When MgNiGe [I4/mmm] is calculated with DFT (r2SCAN), the magnetisation is 0.049 T and the spin polarisation at Fermi level is -43 %.
When Ta2Nb2Ru [I4/mmm] is calculated with DFT (r2SCAN), the bulk modulus is 219 GPa.
We ran r²SCAN+U on orthorhombic Fe₅Ge₃O₁₂ [Fdd2, orthorhombic] and found that its mean electron mass is 6.00 m_e.
When monoclinic WNbTiBi₅O₁₅ [C2, monoclinic] is calculated with r²SCAN shifted to the HSE06 gap, the refractive index at long wavelengths is 2.36, the electronic permittivity is 5.57, the refractive index at 589 nm is 2.45, the birefringence at long wavelengths is 0.047, the birefringence at 589 nm is 0.056 and the Abbe number is 22.
When ZnInGaSe3S [P1] is calculated with r²SCAN+SOC, the valence split off energy is 0.31 eV, the valence spin splitting is 0.00 meV, the valence spin splitting coefficient α is 0.12 eV Å, the conduction spin splitting is 0.00 meV and the conduction spin splitting coefficient α is 0.14 eV Å.
We ran r²SCAN+U+rVV10 on monoclinic CrHg₂F₈ [C2/m, monoclinic] and found that its energy above hull is 33 meV/atom, its density is 6.59 g/cm³ and its formation energy with spin-orbit coupling is -2.044 eV/atom.
When ZrAuZnGa [Pmmm] is calculated with DFT (r2SCAN), the electrons per atom (filled shells, Ga 4s) is 1.3, the band centre from the Fermi level (filled shells, Ga 4s) is -6.32 eV, the electrons per atom (filled shells, Ga 4p) is 2.6 and the band centre from the Fermi level (filled shells, Ga 4p) is -3.04 eV.
When PmDyV2O8 [I-4m2] is calculated with DFT (r2SCAN) (remark: 4f levels left out), the calculated least direct gap is 3.35 eV.
We ran DFT (r2SCAN) on BaAg4Al [P-6m2] and found that its daylight through a 10 nm film is 48 %, its width of hyperbolic range is 0.00 eV and its mean interband ε2 from 800 to 2500 nm is 30.
When monoclinic C₁₆H₁₇NO₄SZn [P2₁, monoclinic] is calculated with r²SCAN+rVV10, the elastic constant (C46) is -0.2 GPa.
We ran DFT (r2SCAN) on orthorhombic SnInY [Cmcm, orthorhombic] and found that its elastic constant (C44) is 21.7 GPa, its elastic constant (C55) is 65.6 GPa and its elastic constant (C66) is 37.5 GPa.
We ran hybrid DFT (HSE06) on orthorhombic SnInAuSe₃ [Cmcm, orthorhombic] and found that its calculated band gap is 0.7 eV.
We ran DFT (r2SCAN) on orthorhombic InCoSc [Cmcm, orthorhombic] and found that its states at the Fermi level is 0.33 per eV per atom.
We ran DFT (r2SCAN) on tetragonal Ir₁₂Ru₃Ni [P4/mmm, tetragonal] and found that its nearest neighbours (Ru–Ir) is 2.65 Å, its nearest neighbours (Ir–Ir) is 2.69 Å and its nearest neighbours (Ni–Ir) is 2.69 Å.
When Ag2MgP2S6 [C2/c] is calculated with r²SCAN+rVV10, the gap slope with pressure is 36.9 meV/GPa, the calculated gap slope with log volume is -1.27 eV, the calculated least direct gap slope with log volume is -1.42 eV and the hydrostatic bulk modulus is 34.5 GPa.
We ran r²SCAN+rVV10 on orthorhombic C₄H₃N₃O₄Zn [Pca2₁, orthorhombic] and found that its bulk modulus is 20 GPa.
We ran DFT (r2SCAN) on rhombohedral HfCd₂PbO₆ [R3, rhombohedral] and found that its hole mass (in the ab plane) is 3.0 m_e and its hole mass (along c) is 5.2 m_e.
We ran r²SCAN shifted to the HSE06 gap on hexagonal SnRbIO₆ [P6₃22, hexagonal] and found that its refractive index at long wavelengths is 1.71, its electronic permittivity is 2.92, its refractive index at 589 nm is 1.73, its birefringence at long wavelengths is 0.051, its birefringence at 589 nm is 0.055 and its Abbe number is 41.
We ran r²SCAN shifted to the HSE06 gap+SOC on orthorhombic MgNa₂Po₂ [Ibam, orthorhombic] and found that its refractive index at long wavelengths is 2.54, its electronic permittivity is 6.43, its refractive index at 589 nm is 2.83, its birefringence at long wavelengths is 0.055, its birefringence at 589 nm is 0.047 and its onset of direct absorption at 1 per μm is 1.30 eV.
We ran r²SCAN+U on monoclinic U₂O₅ [C2/c, monoclinic] and found that its electrons per atom (filled shells, U 6d) is 1.5, its band centre from the valence band top (filled shells, U 6d) is -4.09 eV, its electrons per atom (filled shells, U 5f) is 2.5, its band centre from the valence band top (filled shells, U 5f) is -1.71 eV, its electrons per atom (filled shells, O 2p) is 4.5 and its band centre from the valence band top (filled shells, O 2p) is -3.21 eV.
When CaY2GaO [P4/mmm] is calculated with DFT (r2SCAN), the elastic constant (C11) is 172 GPa, the elastic constant (C12) is 45.4 GPa, the elastic constant (C13) is 36.3 GPa, the elastic constant (C33) is 147 GPa, the elastic constant (C44) is 55.2 GPa and the elastic constant (C66) is 55.3 GPa.
When tetragonal VNb₇ [I4/mmm, tetragonal] is calculated with DFT (r2SCAN), the bulk modulus is 161 GPa.
When Ca4MgF10 [I4/m] is calculated with DFT (r2SCAN), the gap slope with pressure is 64.7 meV/GPa, the calculated gap slope with log volume is -6.10 eV, the calculated least direct gap slope with log volume is -6.36 eV and the hydrostatic bulk modulus is 94.2 GPa.
We ran DFT (r2SCAN) on tetragonal Ga₄PdRh₅ [P4/mmm, tetragonal] and found that its plasma frequency is 3.85 eV, its rms Fermi velocity is 3.79 ×10⁵ m/s, its resistivity times mean free path is 14.0 ×10⁻¹⁶ Ω m², its lowest plasma frequency is 2.32 eV, its highest plasma frequency is 4.42 eV and its resistivity times mean free path along best axis is 10.6 ×10⁻¹⁶ Ω m².